## monoclinic HfO2, H_i-H_i, total magnetic moment 1 μB for q = -1 and 0 μB for q = -2, metastable configuration at q = -1
hybrid DFT (HSE06) results
remark: one charge is never the lowest (negative U); it has rearranged away from the named sites; the pair isn't bound at some charges; such energies were too low in their lab check
vertical optical emission energy, conduction band to defect, charge -1 before capture: 0.90 eV
vertical photoionization energy for electron emission from charge state -2: 4.45 eV

## 4H-SiC [P63mc], Cl on C's site next to a vacancy of C, on the hexagonal site of C and the hexagonal site of C, net spin 0 μB at charge +1 and 1 μB at charge 0
DD-r2SCAN results
remark: such values missed their lab check
vertical optical emission energy, conduction band to defect, charge +1 before capture: 0.28 eV
vertical photoionization energy for electron emission from charge state 0: 1.63 eV
vertical transition energy for radiative hole capture, initial charge state 0: 1.87 eV
vertical valence-band-to-defect transition energy, initial charge +1: 3.23 eV

## β-Si3N4, Fe_i, total magnetization (μB): 3 for q = +1, 2 for q = 0
HISS results
remark: such values missed their lab check
vertical optical emission energy, conduction band to defect, charge +1 before capture: 0.56 eV
vertical photoionization energy for electron emission from charge state 0: 1.68 eV
vertical transition energy for radiative hole capture, initial charge state 0: 4.95 eV
vertical valence-band-to-defect transition energy, initial charge +1: 6.07 eV

## c-Si, Se_Si-Va_Si, total magnetization (μB): 1 for q = +1, 2 for q = 0
HISS results
remark: the spin is unsure; such values missed their lab check
vertical optical emission energy, conduction band to defect, charge +1 before capture: 0.39 eV
vertical photoionization energy for electron emission from charge state 0: 0.87 eV
vertical transition energy for radiative hole capture, initial charge state 0: 0.55 eV
vertical valence-band-to-defect transition energy, initial charge +1: 1.03 eV

## α-quartz SiO2 [P3221], Au on Si's site, net spin 2 μB at charge +1 and 1 μB at charge 0
DD-r2SCAN results
remark: such values missed their lab check
vertical optical emission energy, conduction band to defect, charge +1 before capture: 6.95 eV
vertical photoionization energy for electron emission from charge state 0: 9.49 eV
vertical transition energy for radiative hole capture, initial charge state 0: 1.09 eV
vertical valence-band-to-defect transition energy, initial charge +1: 3.63 eV

## wurtzite GaN [P63mc, no. 186], W_i, total magnetic moment 0 μB for q = +4 and 1 μB for q = +3, metastable configuration at q = +3
HISS results
remark: such values missed their lab check
vertical optical emission energy, conduction band to defect, charge +4 before capture: 1.29 eV
vertical photoionization energy for electron emission from charge state +3: 3.33 eV
vertical transition energy for radiative hole capture, initial charge state +3: 0.73 eV
vertical valence-band-to-defect transition energy, initial charge +4: 2.77 eV

## InGaZnO4 [P2/m, no. 10], Ir_Ga, cation-ordered cell, M = 0 μB at charge +2, M = 1 μB at charge +1
DD-r2SCAN results
remark: a lower electronic state was found; such values missed their lab check
vertical optical emission energy, conduction band to defect, charge +2 before capture: 0.97 eV
vertical photoionization energy for electron emission from charge state +1: 3.56 eV
vertical transition energy for radiative hole capture, initial charge state +1: 0.52 eV
vertical valence-band-to-defect transition energy, initial charge +2: 3.11 eV

## monoclinic Ga2O3, N_i, total magnetic moment 1 μB for q = +2 and 2 μB for q = +1, metastable configuration at q = +2
hybrid DFT (HSE06) results
remark: such energies were too low in their lab check
vertical optical emission energy, conduction band to defect, charge +2 before capture: 1.08 eV

## alpha-Al2O3, Co_i, total magnetic moment 0 μB for q = +3 and 1 μB for q = +2, metastable configuration at q = +2
DFT (r2SCAN) results
remark: such energies were too low in their lab check
vertical optical emission energy, conduction band to defect, charge +3 before capture: 3.90 eV
vertical photoionization energy for electron emission from charge state +2: 6.79 eV
vertical transition energy for radiative hole capture, initial charge state +2: 0.36 eV
vertical valence-band-to-defect transition energy, initial charge +3: 3.25 eV